First-principles data

When Fm-3m YN(100) on P63mc CdS(10-10), fit 2 is calculated with r2SCAN+rVV10, the work of separation is 0.978 J/m², the shortest distance across is 2.27 Å and the interface dipole is -2.03 eV. We ran r2SCAN+rVV10 on β-W (110)/tetragonal HfO₂ (100), lattice match 3 (remark: this method failed a lab check: work of separation) and found that its work of separation is 2.83 J/m². When Fm-3m Fe3Al(111) on I4/mmm VNi3(101) is calculated with r2SCAN+rVV10, the work of separation is 5.27 J/m², the shortest distance across is 2.29 Å and the contact potential is -0.981 eV. When rock-salt MgO (100)/hexagonal BN (0001) is calculated with r2SCAN+rVV10, the work of separation is 0.394 J/m², the shortest distance across is 3.00 Å and the interface dipole is 0.132 eV. When Pm-3m CsPbBr3(100) on P63/mmc MoTe2(0001) is calculated with r2SCAN+rVV10, the work of separation is 0.292 J/m², the shortest distance across is 3.64 Å and the interface dipole is 0.162 eV. We ran r2SCAN+rVV10 on Cmcm BaZnOS(110) on P42/mnm TiO2(110) and found that its work of separation is 1.73 J/m², its shortest distance across is 1.95 Å and its interface dipole is -1.74 eV. When hexagonal La (0001)/fluorite-type NiSi₂ (110), lattice match 3 is calculated with r2SCAN+rVV10, the work of separation is 2.75 J/m², the shortest distance across is 2.83 Å and the contact potential is -1.34 eV. We ran r2SCAN+rVV10 on fluorite-type PtIn₂ (111)/fcc Cu (111) and found that its work of separation is 2.06 J/m², its shortest distance across is 2.60 Å and its contact potential is -0.800 eV. When fcc Al (111)/cubic Ni₃Ge (111) is calculated with r2SCAN+rVV10, the work of separation is 3.33 J/m², the shortest distance across is 2.35 Å and the contact potential is -0.876 eV. We ran r2SCAN+rVV10 on orthorhombic Sr₃P₄ (010)/rhombohedral GeSb₂Te₄ (0001) and found that its work of separation is 0.454 J/m², its shortest distance across is 2.90 Å and its interface dipole is -1.08 eV. We ran r2SCAN+rVV10 on cubic TiN (100)/rock-salt KI (100) (remark: this method failed a lab check: work of separation) and found that its work of separation is 0.349 J/m². We ran r2SCAN+rVV10 on cubic GaAs (110)/tetragonal CdSnP₂ (110) and found that its work of separation is 1.66 J/m², its shortest distance across is 2.34 Å and its interface dipole is -0.00760 eV.